First-principles data

Task: estimate the B2GP-PLYP-D3(BJ)//ωB97X-D3(BJ) result for gas-phase dissociative attachment (e + NbO$_2$(OH) → OH + NbO$_2$⁻) (remark: not checked against measurements).
Answer: thermodynamic threshold (T = 0 K) 3.30 eV

Q: What does r2SCAN meta-GGA give for the recoil ejection of SiBr from the surface of Si(111) with one Si-H bond per outermost atom, of which 5.2 per nm² are converted to Si-Br (outward momentum normal to the surface imparted to the entire SiBr moiety, attached via 3 Si–Si bonds with its Si lying 2.23 Å beneath the topmost atom, 1.15 nm² simulation cell, 0 K) (remark: this method missed its lab check on differences between elements' cohesive energies)?
A: The neutral SiBr removal energy at frozen geometry is 6.15 eV.

Q: What does LDA on r2SCAN+rVV10 geometries give for a free-standing (001) slab of polar orthorhombic (Pca21) HfO$_2$ with 6 cation layers (polar direction c, 26 Å² surface cell with 1 F⁻ attached to the positive face and 1 O exchanged for F on the negative face) (remark: not checked against measurements; rough, as the bare film leaves this phase)?
A: The reaction energy ΔE$_r$ of the bare film with HF, releasing H$_2$O, per pair of charges placed on the faces (negative if exothermic) is -1.844 eV.

Q: What does r2SCAN+rVV10//rev-vdW-DF2 give for the reaction N(CH3)2* + HI* → HN(CH3)2* + I* on Mo(110) (remark: not checked against measurements)?
A: The energy change of the surface reaction, each species adsorbed on its own is -1.84 eV.

Q: What does transition-state theory on HSE06-D3(BJ)//r2SCAN+rVV10 give for the reaction Hf(NMe2)4 → Hf(NMe2)3* + NMe2* (with further changes of bonds; Hf(NMe2)4 = tetrakis(dimethylamido)hafnium) on OH-terminated wurtzite ZnO(0001) with a bridging hydroxyl density of 5.6 nm⁻² (1.08 nm² slab cell, gas phase at 10 Pa) (remark: r2SCAN+rVV10 missed its lab check on sticking probabilities; crowded by its periodic images; includes a rearrangement of the surface; the polar slab has an unscreened field; the saddle may be that of another motion; with estimated vibrations)?
A: The Arrhenius activation energy at 250 °C, relative to the adsorbed state is 0.38 eV and the base-10 logarithm of the unimolecular rate constant from the adsorbed state in s⁻¹ at 250 °C is 8.7.

Task: estimate the r2SCAN meta-GGA result for Al substituting for Mo at the (114)[1-10] symmetric tilt grain boundary in C11b MoSi2 (substituting for Mo 2.1 Å from the boundary plane, one solute atom per 0.81 nm²) (remark: not checked against measurements).
Answer: segregation energy relative to a substitutional site in bulk MoSi$_2$ (negative = favorable segregation) -1.55 eV

Q: What does r2SCAN meta-GGA give for an O atom (bonded to 2 In, 1 Ga and 1 Zn; 3.15 Å from the defect) at interstitial H (charge -1; as a hydroxyl; nearest metals Zn at 2.5 Å, In at 2.7 Å, In at 2.8 Å, Ga at 2.9 Å and Zn at 2.9 Å) in non-crystalline In–Ga–Zn oxide with [In]:[Ga]:[Zn] = 2:2:1 (remark: such values missed their lab check; a learned potential made the glass; it may ionize in a larger cell; metals trap two of the electrons, and in HSE06 such forms are almost never as stable as charge +1; includes a lasting rearrangement of the glass)?
A: The ¹⁷O NMR quadrupolar coupling parameter C_Q is 1.17 MHz and the quadrupolar asymmetry parameter η$_Q$ is 0.79.

Q: What does r2SCAN meta-GGA give for an In atom (bonded to 4 O and 1 H; to 4 O without the defect; 1.92 Å from the defect) at interstitial H (charge -1; as H on metal; nearest metals In at 1.9 Å, In at 1.9 Å, Zn at 2.8 Å, Zn at 2.9 Å and In at 3.1 Å) in amorphous In-Zn oxide (In:Zn = 5:1) (remark: such values missed their lab check, which had only other elements; a learned potential made the glass; usually not the lowest form at this charge; includes a lasting rearrangement of the glass)?
A: The quadrupole coupling constant C_Q of ¹¹⁵In is 242 MHz and the quadrupolar asymmetry parameter η$_Q$ is 0.72.

Task: estimate the PBEsol (partly with r2SCAN force constants) + T-matrix and Boltzmann transport result for $\mathrm{As_{i}}$ in Ge (1×10²⁰ cm⁻³ of defects in the -1 charge state, neglecting phonon-carrier scattering) (remark: the same calculation in r2SCAN missed its lab check on dopants that give free carriers; from a small supercell, whose images affect the defect strongly; the host's gap nearly or wholly closes in this functional).
Answer: average phonon-defect scattering rate at 0.5 THz due to force-constant changes only 0.19 ns⁻¹, average phonon-defect scattering rate at 1 THz due to force-constant changes only 5.0 ns⁻¹, average phonon-defect scattering rate at 1.5 THz due to force-constant changes only 82 ns⁻¹, average phonon-defect scattering rate at 2 THz due to force-constant changes only 99 ns⁻¹, average phonon-defect scattering rate at 3 THz due to force-constant changes only 94 ns⁻¹ and average phonon-defect scattering rate at 4 THz due to force-constant changes only 41 ns⁻¹

Q: What does B2GP-PLYP-D3(BJ)//ωB97X-D3(BJ) give for the gas-phase dissociation Mg(EtCp) → Mg + EtCp (remark: not checked against measurements)?
A: The energy required to break the bond at T = 0 K is 1.90 eV.

Q: What does DFT-LDA give for wurtzite AlN co-doped with Mg (12.5% of cation sites) and Hf (12.5% of cation sites) (no applied stress, one SQS realization with cell contents Al$_{36}$Mg$_6$Hf$_6$N$_{48}$, uniformly poled (one domain)) (remark: not checked against measurements)?
A: The e33 piezoelectric coefficient is 2.67 C/m2, the e31 piezoelectric coefficient is -0.81 C/m2, the e15 piezoelectric coefficient is -0.30 C/m2 and the e$_{31}$,f is -2.29 C/m2.

Q: What does rev-vdW-DF2 give for CoH(PF3)2 adsorbed on Co/Si-terminated CoSi(100) (remark: this method missed its lab check)?
A: The formation energy taking Co(s), HF(g), PH$_3$(g) and H$_2$(g) as the reference states is -5.79 eV.